First-principles data

[r2SCAN+rVV10] hydrogen-passivated Si0.5Ge0.5(100)-2×1 surface with a single H bonded to every dimer atom, etch step (*Ge)2Si(OH)2 + H2O(g) + H2O(g) → (*Ge)Si(OH)3 + *GeH + H2O(g) (H2O breaking the Si-Ge back bond, with a second H2O as the proton's relay; once the site has reacted with 1 H2O), Si site, starting coordination 2 O (1.64, 1.65 Å) + 2 Ge (2.38, 2.39 Å), rupture of the 2.38 Å bond, lateral cell area 1.22 nm² (remark: this method missed its lab check on barriers; a higher saddle may lie on the way; one random arrangement of the alloy; the saddle covers only part of the step): intrinsic activation barrier (referenced to the adsorbed reactants) = 1.21 eV, ETS (relative to separated reactants) = 0.12 eV, reverse barrier from the adsorbed products = 1.19 eV
[HSE06 on r2SCAN geometries] a-InGaZnO4 (cooling rate 270 K/ps), Zn atom (bonded to 4 O at 1.89 to 2.16 Å), non-defective cell, melt-quench realization 4 (remark: such values missed their lab check; a learned potential made the glass): electric quadrupole interaction constant C_Q(⁶⁷Zn) = 40.3 MHz